According to PBE, FeCoSi4 (space group R-3m) has a lowest zone-center optical phonon frequency (negative if imaginary) of 76.12 cm^-1.
At the r2SCAN level, the (100) surface of TaMo2 (space group Fmmm) (7.9 Å film) shows an E<sub>vac</sub> − E<sub>F</sub> of 4.0 eV.
According to WC, CrB-type tantalum monoboride has a calculated bandgap energy of 0.0 eV. As measured, it has a band gap of 0 eV (a metal, no gap).
At the PBE level, the (110) surface plane of AlPdScZn (space group F-43m) (slab thickness = 9.0 Å) shows an average nearest-neighbor distance of 2.674 Å, a film thickness measured between the outermost atomic centers of 7.745 Å and a shortest interatomic contact of 2.646 Å.
At the PBE level, Cr2GaC MAX phase (space group P63/mmc) shows a calculated bandgap energy of 0.0 eV. As measured, it has a band gap of 0 eV (Cr2AlC type, a metal, no gap).
According to r2SCAN, the (0001) surface plane of covellite copper monosulfide (space group P6<sub>3</sub>/mmc) (slab thickness = 13.7 Å) has a density of states within about 0.2 eV of the Fermi energy of 0.230 states/eV per atom.
At the PBE+D3 level, the (110) surface of SiO2 (space group I-4) (18.8 Å film) (remark: doubtful: it includes the strain energy of another functional's geometry) shows a surface energy σ of 1.7 J/m2. As measured, SiO2 (amorphous) has a mean surface energy of 0.259 J/m² (296 K, surface in air, HF solution calorimetry).
According to PBE, the (001) surface plane of orthorhombic manganese phosphide (slab thickness = 8.8 Å) has a surface energy σ of 2.0 J/m2.
According to HSE06, an atomically thin sheet of Hf<sub>2</sub>S<sub>2</sub>Se<sub>4</sub>Zr (space group Cm) (2L) has a calculated bandgap energy of 1.4 eV.
According to PBE, Al2AsBi (space group R3m) has a volume per atom of 28 Å^3/atom.
According to r2SCAN+rVV10, a sheet of TiSnSe4 (space group P21/m) (2 layers) has a conduction band minimum below the vacuum level of 5.5 eV.
According to PBE+D3(BJ), substitutional indium on the germanium site in Ge<sub>2</sub>N<sub>4</sub>Si (space group I-42d) (25% In-doped) has a calculated maximum gap around the Fermi energy of 1.598 eV and a calculated occupied-unoccupied gap of 0.000 eV.
At the RPBE level, the (001) surface plane of CoSiTi (space group Pnma) (slab thickness = 10.4 Å) shows a density of states within about 0.2 eV of the Fermi energy of 1.078 states/eV per atom.
At the PBEsol level, the (101) surface plane of CoNiSi<sub>4</sub> (space group P4/mmm) (slab thickness = 9.2 Å) shows a surface energy σ of 1.5 J/m2.
According to PBE, Ag<sub>2</sub>AlGaTe<sub>4</sub> (space group I-4) (remark: doubtful) has a mean clamped-ion dielectric constant of 10.50.
At the LDA level, the (100) surface plane of tin dioxide (space group I-4) (slab thickness = 10.0 Å) shows a conduction band minimum below the vacuum level of 6.5 eV. Experiment gives SnO2 (P42/mnm) an electron affinity of 5 eV.